DFT results

freestanding ZrO2 membrane with (-111) faces and 6 cation layers, derived from the monoclinic P21/c polymorph, bare surfaces, 1 Sn at Zr sites per 44 Å² cell, dopants in the cation layer just below the surface / PBEsol on r2SCAN+rVV10 geometries (remark: the same calculation in r2SCAN+rVV10 missed its lab check) / segregation energy from the film's middle (negative if favorable) -0.051 eV per Sn